Calculated properties

When RhSbS$_{3}$ (P2$_{1}$/m) is calculated with r²SCAN+rVV10 shifted to the HSE06 gap, the refractive index at 589 nm nearly parallel to a* is 3.68, the index of refraction for b-polarized light (589 nm) is 4.27 and the index of refraction at 589 nm for light polarized 10° from the c-axis is 4.35.

We ran r²SCAN+U shifted to the HSE06 gap on LiWF$_{6}$ (P-1) and found that its refractive index at 589 nm in a direction 25° from the b axis is 1.60, its index of refraction at 589 nm for light polarized 51° from the c-axis is 1.63 and its 589 nm refractive index along an indicatrix axis inclined at 44° to a is 1.63.

We ran r²SCAN+rVV10 shifted to the HSE06 gap on CsSr$_{2}$Cl$_{5}$ (Immm) and found that its refractive index n$_{a}$ at 589 nm is 1.68, its index of refraction for b-polarized light (589 nm) is 1.69 and its index of refraction for c-polarized light (589 nm) is 1.69.

When K$_{3}$Ac$_{2}$PuO$_{6}$ (C2/m) is calculated with r²SCAN shifted to the HSE06 gap, the index of refraction at 589 nm almost perpendicular to the ab-plane is 1.84, the refractive index at 589 nm in a direction 6° from the b axis is 1.97 and the 589 nm refractive index along an indicatrix axis inclined at 8° to a is 1.99.

When Rb$_{2}$Ca$_{2}$UO$_{6}$ (C2/m) is calculated with r²SCAN shifted to the HSE06 gap + spin-orbit coupling, the refractive index n for 589 nm light polarised normal to (001) is 1.74, the refractive index n$_{a}$ at 589 nm is 1.81 and the index of refraction for b-polarized light (589 nm) is 1.83.

We ran r²SCAN+rVV10 shifted to the HSE06 gap on CsHg$_{2}$InBr$_{4}$ (P1) and found that its index of refraction at 589 nm for light polarized 19° from the c-axis is 2.08, its refractive index at 589 nm in a direction 29° from the b axis is 2.13 and its refractive index at 589 nm nearly parallel to a* is 2.21.

We ran r²SCAN+rVV10 shifted to the HSE06 gap on C$_{10}$H$_{8}$F$_{2}$O$_{2}$ (P1) and found that its index of refraction at 589 nm for light polarized 25° from the c-axis is 1.62, its refractive index n$_{a}$ at 589 nm is 1.73 and its refractive index at 589 nm in a direction 38° from the b axis is 1.84.

We ran r²SCAN+U shifted to the HSE06 gap on CaCo(AsO$_{4}$)F (C2/c) and found that its refractive index n for 589 nm light polarised normal to (001) is 1.77, its refractive index n$_{a}$ at 589 nm is 1.78 and its index of refraction for b-polarized light (589 nm) is 1.81.

When InTe (R-3m) is calculated with r²SCAN+rVV10 shifted to the HSE06 gap, the ordinary-ray index of refraction at a wavelength of 589 nm is 3.44 and the index of refraction for c-polarized light (589 nm) is 3.64.

When Na$_{3}$SiH$_{7}$ (C2/m) is calculated with r²SCAN shifted to the HSE06 gap, the index of refraction at 589 nm for light polarized 42° from the c-axis is 1.78, the index of refraction for b-polarized light (589 nm) is 1.79 and the 589 nm refractive index along an indicatrix axis inclined at 39° to a is 1.81.

We ran r²SCAN+rVV10 shifted to the HSE06 gap on Tl$_{2}$CaCeSe$_{4}$ (P2/m) and found that its 589 nm refractive index along an indicatrix axis inclined at 40° to a is 3.11, its index of refraction for b-polarized light (589 nm) is 3.32 and its index of refraction at 589 nm for light polarized 22° from the c-axis is 3.67.

When C$_{4}$H$_{12}$AgCsN$_{2}$O$_{8}$S$_{4}$ (C2/c) is calculated with r²SCAN+rVV10 shifted to the HSE06 gap, the index of refraction for b-polarized light (589 nm) is 1.65, the 589 nm refractive index along an indicatrix axis inclined at 53° to a is 1.66 and the index of refraction at 589 nm for light polarized 25° from the c-axis is 1.68.

When C$_{24}$H$_{38}$Si$_{2}$ (P-1) is calculated with r²SCAN+rVV10 shifted to the HSE06 gap, the 589 nm refractive index along an indicatrix axis inclined at 32° to a is 1.62, the refractive index at 589 nm in a direction 47° from the b axis is 1.80 and the index of refraction at 589 nm for light polarized 28° from the c-axis is 2.03.

When CsCdRuCl$_{6}$ (C2) is calculated with r²SCAN+rVV10 shifted to the HSE06 gap, the refractive index at 589 nm normal to the bc plane is 1.82, the index of refraction for c-polarized light (589 nm) is 2.04 and the index of refraction for b-polarized light (589 nm) is 2.16.

We ran r²SCAN+rVV10 shifted to the HSE06 gap on C$_{6}$H$_{14}$Cl$_{2}$N$_{8}$Sn (P2$_{1}$/c) and found that its 589 nm refractive index along an indicatrix axis inclined at 36° to a is 1.69, its index of refraction for b-polarized light (589 nm) is 1.70 and its index of refraction at 589 nm for light polarized 14° from the c-axis is 1.79.

When Ag$_{3}$NbO$_{4}$ (Pmn2$_{1}$) is calculated with r²SCAN shifted to the HSE06 gap, the refractive index n$_{a}$ at 589 nm is 2.20, the index of refraction for b-polarized light (589 nm) is 2.17 and the index of refraction for c-polarized light (589 nm) is 2.19.

When CsPb2PuO6 (R3) is calculated with r²SCAN shifted to the HSE06 gap, the ordinary-ray index of refraction at a wavelength of 589 nm is 2.49 and the index of refraction for c-polarized light (589 nm) is 2.29.

We ran r²SCAN shifted to the HSE06 gap on Cs$_{3}$Er(PO$_{4}$)$_{2}$ (P-3m1) and found that its ordinary-ray index of refraction at a wavelength of 589 nm is 1.70 and its index of refraction for c-polarized light (589 nm) is 1.68.

When Y$_{2}$Co$_{2}$O$_{7}$ (R-3) is calculated with r²SCAN+U shifted to the HSE06 gap, the ordinary-ray index of refraction at a wavelength of 589 nm is 3.46 and the index of refraction for c-polarized light (589 nm) is 3.49.

We ran r²SCAN+U shifted to the HSE06 gap on perovskite TlNiO$_{3}$ and found that its refractive index n$_{a}$ at 589 nm is 3.02, its index of refraction for b-polarized light (589 nm) is 3.23 and its refractive index n for 589 nm light polarised normal to (001) is 3.70.

We ran r²SCAN+U shifted to the HSE06 gap on MnSnWO$_{6}$ (P-31c) and found that its ordinary-ray index of refraction at a wavelength of 589 nm is 2.36 and its index of refraction for c-polarized light (589 nm) is 2.20.

We ran r²SCAN+U shifted to the HSE06 gap on K$_{5}$FeO$_{4}$ (Pbca) and found that its refractive index n$_{a}$ at 589 nm is 1.75, its index of refraction for b-polarized light (589 nm) is 1.74 and its index of refraction for c-polarized light (589 nm) is 1.76.

We ran r²SCAN+rVV10 shifted to the HSE06 gap on C$_{3}$H$_{3}$O$_{2}$Br (Cmc2$_{1}$) and found that its refractive index n$_{a}$ at 589 nm is 1.58, its index of refraction for b-polarized light (589 nm) is 1.85 and its index of refraction for c-polarized light (589 nm) is 2.21.

When Al$_{2}$S$_{3}$ (R-3c) is calculated with r²SCAN shifted to the HSE06 gap, the ordinary-ray index of refraction at a wavelength of 589 nm is 2.62 and the index of refraction for c-polarized light (589 nm) is 2.65.